Computed values

Mn2TlIn3O8 (R3m); PBE+U; volume per atom 14 A^3/atom